{"formula": "neutral Si–Ge bond hydrolysis in SiH2(GeH3)–GeH3 (SiGe cluster model) in water", "case": "6 further explicit waters, in pure water, associative path", "xc": "PBE0-D3(BJ)/SMD//B3LYP-D4", "remark": "this method missed its lab check; in ωB97M-V/SMD it lies below a neighboring minimum, so is no barrier from that side", "ΔG_TS1 vs. isolated reactants (Si–O bond making plus 2 H transfers, T = 25 °C) [kJ/mol]": 86.2, "Gibbs free energy of TS3 (2 H transfers) relative to the separated reactants at 25 °C [kJ/mol]": 81.4}
{"formula": "HfO2 (polar orthorhombic Pca2₁) doped with Er on 6.25% of the cation sublattice and charge-balanced by vacancies on 1.56% of O sites", "case": "(111) film at -2% biaxial strain, one quasi-random Hf30Er2O63 cell, uniform polarization reversal with oxygen crossing the cation planes, through Pbcm", "xc": "DFT-r2SCAN", "remark": "not checked against measurements", "transition-state energy for polarization switching, relative to the initial polar state [meV per formula unit]": 164.2, "ΔE between final and initial polarization states, E_final − E_initial, with dopants kept on their original sites [meV per formula unit]": 8.7, "spontaneous polarization Ps (half the switched charge along c) [μC/cm2]": 67.4}
{"formula": "(110)-oriented Si with an otherwise H-saturated surface", "case": "reaction GeCl3* + H* → GeCl2* + HCl(g) (elimination from an adsorbed fragment; the group's Cl leaves with the other site's H, and its Ge atom bonds to that site) at two bonded surface atoms (Ge-GeCl3 and Ge-H), 1.25 nm² cell", "xc": "r2SCAN+rVV10", "remark": "the saddle may be that of another motion", "ΔE_ZPE for the activation barrier [eV]": -0.06}
{"formula": "bare Mo(110)", "case": "band of the antisymmetric deformation of CH3 bonded to Pt (mixed with the antisymmetric deformation of CH3 bonded to two Mo and Pt; 2 modes per cell) at the reacting site after the step Pt(MeCp)Me3 → Pt(MeCp)Me2* + Me*, 1.1 nm² cell", "xc": "r2SCAN+rVV10", "remark": "such values missed their lab check in r2SCAN+rVV10; other bonds also changed, which the equation doesn't show; the product may have lower forms", "min. harmonic freq. in the band [cm-1]": 1439, "maximum harmonic wavenumber among the band's modes [cm-1]": 1460}
{"formula": "gaseous SeO2F", "case": "name: fluorodioxoselenium", "xc": "G0W0@ωB97X-D3(BJ)//ωB97X-D3(BJ)", "remark": "not checked against measurements", "IE of occupied level 19, numbered from the top with degenerate levels merged [eV]": 31.6, "IE of occupied level 20, numbered from the top with degenerate levels merged [eV]": 32.8, "IE of occupied level 21, numbered from the top with degenerate levels merged [eV]": 33.5, "IE of occupied level 22, numbered from the top with degenerate levels merged [eV]": 38.3}
{"formula": "tetragonal (P42/nmc) HfO2 co-doped with 6.25 at.% Sc and 6.25 at.% V (cation basis)", "case": "stress-free, one quasi-random Hf28Sc2V2O64 cell", "xc": "r2SCAN+rVV10", "remark": "this method missed its lab check; the tetragonal cell is distorted, and is tetragonal only on average", "total energy relative to the ferroelectric orthorhombic phase (Pca21) [meV per formula unit]": 6.1}
{"formula": "an extra F atom in amorphous W4N", "case": "in one cell, at the highest saddle of the easiest endless path, with nearby atoms W 2.03, W 2.11, W 2.12, W 2.58 Å away, without zero-point energy", "xc": "DFT-r2SCAN", "remark": "not checked against measurements; a cell of the glass isn't fully settled; the settled glass's own saddles weren't calculated, which makes the barrier unsure; for H in metallic glasses such barriers are mostly above the measured ones; a learned potential made the glass", "Ea for permeation from F2(g) per atom [eV]": -0.10, "activation energy for diffusion [eV]": 2.61}
{"formula": "amorphous mixed oxide of indium, gallium and zinc in the atomic proportions 1:4:1", "case": "Ga atom (bonded to 5 O; to 4 O without the defect; 3.12 Å from the defect) at an O vacancy holding one H (charge +1; as H on metal; the missing O was bonded to 2 Ga and 1 Zn; nearest metals Zn at 1.6 Å, Ga at 1.7 Å, Ga at 3.1 Å, Ga at 3.1 Å and Ga at 3.3 Å)", "xc": "DFT-r2SCAN", "remark": "such values missed their lab check; a learned potential made the glass", "gallium-71 quadrupolar coupling C_Q [MHz]": -11.2, "electric-field-gradient (EFG) asymmetry η": 0.79}
{"formula": "anatase TiO2(001) hydroxylated to 4.7 terminal OH groups/nm²", "case": "O atom (in C3H8O2Ti; bonded to H and Ti; accepting an H bond from O, donating an H bond to O) of the adsorbed product of the step (O)2Ti(OiPr)2* + H2O → (O)2Ti(OH)(OiPr)* + iPrOH (earlier: Ti(OiPr)4 binds at O-H and loses OiPr as iPrOH, then the grafted group loses OiPr as iPrOH to another O-H), coverage 0.78 per nm²", "xc": "HSE06 ΔSCF on r2SCAN+rVV10 geometries", "remark": "not checked against measurements; the real surface's full reconstruction is left out; the product may have lower forms", "O 1s binding energy shift relative to O bonded to 2 H in gas-phase H2O [eV]": -3.31}
{"formula": "gas-phase insertion Ru(CH3)Cp(CO)2 + SiCl2 → Ru(SiCl2CH3)Cp(CO)2", "xc": "PBE0-D3(BJ) on a saddle from the learned potential OrbMol-v2", "remark": "not checked against measurements; DFT didn't confirm this saddle", "electronic energy of the singlet transition state relative to the separated reactants [kJ/mol]": 63.4}
{"formula": "the gas-phase ligand exchange Ni(CH3)Cl + Al(CH3)3 → Ni(CH3)2 + Al(CH3)2Cl", "xc": "ωB97X-D3(BJ)", "triplet-path TS entropy, step 2 of 2, at 298 K and 1 bar with respect to infinitely separated reactants [J/(mol K)]": -169.2, "zero-point term in the enthalpy of activation of step 2 of 2 on the triplet pathway, referenced to separated reactants [kJ/mol]": 6.7}
{"formula": "amorphous ternary oxide containing indium and gallium in a mole ratio of 1 to 2", "case": "O atom (neighbours Ga at 1.83 Å (which has 4 O), Ga at 1.86 Å (4 O), In at 2.17 Å (5 O); 2.64 Å from the defect) at an O vacancy (charge 0; the missing O was bonded to 2 In and 2 Ga; nearest metals Ga at 1.5 Å, In at 1.8 Å, In at 2.2 Å, Ga at 2.5 Å and Ga at 3.7 Å)", "xc": "r2SCAN ΔSCF", "remark": "not checked against measurements; a learned potential made the glass", "O 1s core-level binding energy shift relative to the O average in the defect-free film [eV]": 0.84}
{"formula": "gaseous Ti(MeCp)Cl3", "case": "name: trichloro(methylcyclopentadienyl)titanium", "xc": "G0W0@ωB97X-D3(BJ)//ωB97X-D3(BJ)", "remark": "not checked against measurements", "IE of occupied level 13, numbered from the top with degenerate levels merged [eV]": 15.4, "IE of occupied level 14, numbered from the top with degenerate levels merged [eV]": 17.7, "IE of occupied level 15, numbered from the top with degenerate levels merged [eV]": 18.7, "IE of occupied level 16, numbered from the top with degenerate levels merged [eV]": 19.1, "IE of occupied level 17, numbered from the top with degenerate levels merged [eV]": 22.3, "IE of occupied level 18, numbered from the top with degenerate levels merged [eV]": 23.6}
{"formula": "amorphous mixed oxide of indium, gallium and zinc in the atomic proportions 1:1:4", "case": "H atom (neighbours Ga at 1.65 Å (which has 3 O), Zn at 1.81 Å (3 O); nearest O at 2.81 and 2.81 Å) at an O vacancy holding one H (charge +1; as H on metal; the missing O was bonded to 1 Ga and 2 Zn; nearest metals Ga at 1.8 Å, Zn at 2.1 Å, Zn at 2.8 Å, Zn at 3.2 Å and Zn at 3.3 Å)", "xc": "HSE06 on r2SCAN geometries", "remark": "such values missed their lab check, which had only other elements; a learned potential made the glass", "²H quadrupolar coupling constant (C_Q) [MHz]": 0.067, "electric-field-gradient (EFG) asymmetry η": 0.31}
{"formula": "structurally amorphous Ti72Si18O10", "case": "melt-quenched", "xc": "DFT-PBEsol", "remark": "a learned potential made the glass", "typical O–O NN distance [Å]": 2.88, "typical interatomic distance from oxygen to the closest silicon [Å]": 3.17, "typical interatomic distance from oxygen to the closest titanium [Å]": 2.01, "typical Si–Si NN distance [Å]": 3.40, "typical interatomic distance from silicon to the closest titanium [Å]": 2.51, "typical Ti–Ti NN distance [Å]": 2.65}
{"formula": "rupture of the Si–N linkage of Si(NH2)(OH)2–N(SiH3)2 (a molecular model of silicon nitride) by H3PO4 and H3O⁺ acting together in water", "case": "3 further explicit waters, etchant at 1 mol/L, its parts already together, associative path", "xc": "B3LYP-D4/C-PCM", "remark": "this method missed its lab check; probably overstates the barrier, as another protonated group would leave first; ωB97M-V's Si-N barriers are far below those from measured etch rates", "increase in Gibbs energy at 25 °C across the pair of points setting the barrier in ωB97M-V [kJ/mol]": 35.7}